Simulation summary

Al2InScO6 (#146) was studied in MACE-MPA-0 (machine-learned potential), where its Hill shear modulus equals 91.13 GPa, its Young's modulus E in the Hill approximation equals 235.7 GPa, its C11 equals 340.4 GPa, its C12 equals 150.8 GPa, its C13 equals 112.6 GPa and its C33 equals 287.3 GPa.